Computed values

Calculations on monoclinic HfZr₆TiN₈ in P2/m (uniaxial strain ε = +3% along [010]) with SevenNet-l3i5 (machine-learned potential) yield an energy relative to the unstrained cell of 9.235 meV/atom and a uniaxial stress, positive in tension of 8.219 GPa. With GFN1-xTB (tight binding), we obtain for rhombohedral SnPbSi₆ in R3m (-0.5% isotropic strain within the (0001) plane) an energy relative to the unstrained cell of 0.458 meV/atom and a mean in-plane stress, positive in tension of -0.634 GPa. With PBE, we obtain for tetragonal ordered Sc₀.₅Al₀.₅N in P4/mmm (+2% biaxial (001) strain at constant perpendicular cell length) an energy relative to the unstrained cell of 11.82 meV/atom and a mean in-plane stress, positive in tension of 9.004 GPa. With PET-MAD-S 1.6 (machine-learned potential), we obtain for rhombohedral TaWMoN₃ in R3 (+4.5% isotropic strain within the (0001) plane) an energy relative to the unstrained cell of 72.30 meV/atom and a mean in-plane stress, positive in tension of 24.42 GPa. Calculations on PdNi in R-3m (-1.5% uniaxial strain along [11-20], other dimensions held) with SevenNet-l3i5 (machine-learned potential) yield an energy relative to the unstrained cell of 2.581 meV/atom and a uniaxial stress, positive in tension of -4.203 GPa. Calculations on SiO2 in P6222 (-1.5% biaxial strain in the (11-20) plane) with PBE+D3(BJ) yield an energy relative to the unstrained cell of 3.517 meV/atom and a mean in-plane stress, positive in tension of -2.728 GPa. Calculations on trigonal Co₅Ag₆Cu in P3m1 (-2.4% isotropic strain within the (101̄0) plane) with MACE-MPA-0 (machine-learned potential) yield an energy relative to the unstrained cell of 10.16 meV/atom and a mean in-plane stress, positive in tension of -4.752 GPa. Calculations on a sheet of SnPbSSe (-1.5% biaxial strain in its plane) with LDA yield an energy relative to the unstrained cell of 4.432 meV/atom and a mean in-plane stress, positive in tension of -1.112 N/m. Calculations on orthorhombic CuGaAsBr in I2₁2₁2₁ (shear strain of +3.38% between the [100] and [010] directions) with PBE yield an energy relative to the unstrained cell of 2.762 meV/atom. Calculations on rhombohedral ZnHfO₃ in R3c (shear strain of +3% between the [112̄0] and [0001] directions) with PET-MAD-S 1.6 (machine-learned potential) yield an energy relative to the unstrained cell of 2.742 meV/atom and a shear stress of 2.504 GPa. With PBEsol+D3, we obtain for hexagonal GaBNP in P6̄m2 (uniaxial [112̄0] strain of +2.4%, laterally clamped) an energy relative to the unstrained cell of 10.86 meV/atom and a uniaxial stress, positive in tension of 9.966 GPa. Calculations on tetragonal NaAgO in I4/mmm (uniaxial strain ε = +1% along [001]) with PBE yield an energy relative to the unstrained cell of 0.266 meV/atom and a uniaxial stress, positive in tension of 0.588 GPa.